DFT results

Nb3Rh in P4/mmm, tetragonal
functional: PET-OMAD-S (machine-learned potential)
enthalpy of formation: -0.21 eV per atom

ScAlWO6 in P-31c
functional: r²SCAN+D3(BJ)-ATM
enthalpy of formation: -2.92 eV per atom

ordered In1.5Ga1.5N2Sb in P3m1, trigonal
functional: PET-MAD-S 1.6 (machine-learned potential)
enthalpy of formation: -0.07 eV per atom

ScLa2Al2 in Cmmm
functional: vdW-DF-C09
enthalpy of formation: -0.21 eV per atom

ordered Al2Zr0.5Ti0.5O5 in Amm2, orthorhombic
functional: BEEF-vdW
enthalpy of formation: -3.11 eV per atom

Rh3Ru5 in Amm2, orthorhombic
functional: HSE06
enthalpy of formation: 0.03 eV per atom

I4LiY in C2/m, monoclinic
functional: GAM
remark: doubtful: it includes the strain energy of another functional's geometry
enthalpy of formation: -1.27 eV per atom

ordered Ta0.75Nb0.25Al in Pm, monoclinic
functional: PBEsol
enthalpy of formation: -0.20 eV per atom

β-lead(II) oxide in Pbcm, orthorhombic
functional: LDA
enthalpy of formation: -1.30 eV per atom
experiment: formation enthalpy -215.33 kJ/mol (β, yellow, orthorhombic, 298.15 K)

ordered Hf0.5Zr0.5O2 in P2_1/m, monoclinic
functional: HSE06
remark: doubtful: it includes the strain energy of another functional's geometry
enthalpy of formation: -3.68 eV per atom

AgCuPdSn in I-4m2, tetragonal
functional: r2SCAN
enthalpy of formation: -0.13 eV per atom

Au2Al in Cmc21
functional: r²SCAN+SOC
enthalpy of formation: -0.33 eV per atom
experiment: Au2Al (phase not stated): formation enthalpy -25 kcal/mol (298 K)